Calculated properties

PBE gives Fe$_{6}$Co$_{6}$PtNi (P4mm, no. 99) a net spin moment of 2.01 μB/atom.
SCAN predicts that CuFeOS (P4/nmm) has a net spin moment of 1.16 μB/atom.